| compound | system | method | remark | computed eigenvalue gap between occupied and empty bands of the doped system on the k-mesh used [eV] |
|---|---|---|---|---|
| P-4m2 Si3Ge with 7.5×10²⁰ Sn atoms/cm³ occupying 2.08% of the Si positions | ordered alloy, periodic array of neutral dopants, site beside 2 Si and 2 Ge, at the undoped r2SCAN lattice, site symmetry mm2, no spin-orbit coupling | LAK on r²SCAN geometries | not checked against measurements; another form is close in energy, and other methods may prefer it | 0.887 |
| Sn-doped Ge (Fd-3m, 6.8×10²⁰ cm⁻³, 1.56 at.% substitutional Sn) | periodic neutral impurities, r2SCAN lattice of the undoped host, spin-orbit coupling neglected, conduction band minimum taken at the L point | HSE06 on r²SCAN geometries | not checked against measurements; other states lie between the host-like edges | 0.660 |
| P-doped 2H-MoTe2 (P63/mmc) with 2.08% of Te sites substituted (5.4×10²⁰ cm⁻³) | layered bulk, periodic dopants (q = 0), undoped r2SCAN+rVV10 cell, w/o SOC | TASK on r²SCAN+rVV10 geometries | not checked against measurements; its carriers are neither clearly free nor bound | 0.098 |
| C-doped InP (F-43m, 6.25% of In sites substituted, 1.2×10²¹ cm⁻³) | periodic array of neutral dopants, at the undoped r2SCAN+rVV10 lattice, site symmetry 3m, no spin-orbit coupling | HSE06 on r²SCAN geometries | not checked against measurements; another form is close in energy, and other methods may prefer it | 0.448 |
| InGaZnO4 (R3m) with Sr on 25% of the Zn sites (3.1×10²¹ cm⁻³) | crystal with Ga and Zn in separate layers, periodic array of neutral dopants, at the undoped r2SCAN lattice, no spin-orbit coupling | HSE06 on r²SCAN geometries | not checked against measurements; other states lie between the host-like edges | 3.313 |
| β-Ga2O3 (space group C2/m) doped with 1.6×10²¹ cm⁻³ Se (2.78% substitution on the O sublattice) | periodic array of neutral dopants, site beside 3 Ga (1 of them tetrahedral), at the undoped r2SCAN lattice, no spin-orbit coupling | TASK on r²SCAN geometries | not checked against measurements; other states lie between the host-like edges | 3.324 |